Formula	Symmetry	System	Theory	Remark	net spin moment [μB/atom]
monoclinic ordered Mo0.5W0.5Al3	C2/m	-	WC	-	0.01
Co2Pt7	P-31m	-	OFR2	-	0.64
tetragonal Ti5Co4Al	P4/mmm	(110) biaxial strain, ε = -1%	r²SCAN	doubtful	0.41
tetragonal MnCuZn6	P4/mmm	+3% (001) biaxial strain, out-of-plane dimension fixed	GGA-PBEsol	-	0.40
Cu2MnSiS3Se	Cm	-	rSCAN	-	0.62
monoclinic Co2NiCu	P2_1/m	-	r²SCAN	-	1.06
monoclinic Ge2MnSe4	C2/m	parallel magnetic moments	rev-vdW-DF2	-	0.38
orthorhombic CoCuO4	Cmmm	using the IrCuO4 cell parameters	revTPSS	-	0.51
monoclinic Rh2MnSe6	C2/m	-	AM05	-	0.19
tetragonal Fe2TeS6	P4_2/mnm	-	GGA-PBEsol	-	0.36
tetragonal CoPt2Ni5	I4/mmm	-	WC	-	0.70
tetragonal HfNb5VN7	I4mm	-	r²SCAN	-	0.11
rhombohedral Mn2CrSiS6	R3	-	GGA-PBEsol	-	0.60
tetragonal SrMnP2	I4/mmm	P = 1.5 GPa	r²SCAN	-	0.00
tetragonal VPd6In	P4/mmm	P = 10 GPa	r2SCAN+D3(BJ)	-	0.13
tetragonal FePd2Ni	I4/mmm	-	GGA-PBEsol	-	1.07